DFT results

Task: estimate the AM05 result for Mn3Fe2Pd [P3m1] (remark: not the ground state).
Answer: density of states within about 0.2 eV of the Fermi level 1.298 states/eV per atom, spin polarisation near the Fermi level -34.02 % and largest spin moment on one atom 3.529 μB

Task: estimate the r2SCAN-L result for antiperovskite Sc3InN (at 4.5 GPa).
Answer: density of states within about 0.2 eV of the Fermi level 0.481 states/eV per atom